{"formula": "bare platinum(111)", "case": "pyridine adsorbed, 1.07 nm² cell", "xc": "optB88-vdW//r²SCAN+rVV10", "remark": "not checked against measurements; its electronic state is in doubt", "molecular adsorption energy, E(surface + molecule) − E(surface) − E(molecule) [eV]": -1.42}
{"formula": "tetragonal TiSrO3", "case": "Ti-site Cu, charge -2, spin 1/2, about C1 symmetry, nucleus: O with 1 Ti at 1.82 Å, 1 Cu at 2.06 Å and 4 Sr at 2.56 to 2.91 Å, 2.06 Å from the atom with the most spin", "xc": "HSE06", "remark": "some of the distortion may be the host's own", "atomic p spin population ρ_p (PAW sphere) [electrons]": 0.022}
{"formula": "the aqueous reaction H2O2 + SiH2(GeH3)2 → SiH2(OOH)(GeH3) + GeH4", "case": "undissociated molecules at 1 mol/L in pure water, no explicit solvent", "xc": "DLPNO-CCSD(T)/CBS//B3LYP-D4 plus ωB97M-V/SMD solvation", "remark": "checked against only a few measurements", "Gibbs free energy of reaction at 25 °C [kJ/mol]": -39.7}
{"formula": "a bilayer of α-In2Se3-type Ga2Se3 (fourfold side down) on α-In2Se3-type Ga2Se3 (fourfold side up) in AcBbA BaAcB stacking", "case": "sites lettered from the bottom, anions in capitals", "xc": "r²SCAN+rVV10", "remark": "not checked against measurements; rough, as the fitted sliding curve is poor", "rigid-layer shear (C) mode frequency [cm^-1]": 11.7}